Calculated properties

RPBE predicts that Cl substituting for Cu at the Σ5 (310)[001] symmetric tilt grain boundary in θ-CuAl$_2$ (areal solute density 1/0.91 nm⁻²) (remark: not checked against measurements; the solute relaxes over 1 Å off that site) has a segregation energy at the most stable site, relative to a substitutional site in bulk CuAl$_2$ (negative = favorable segregation) of -0.65 eV.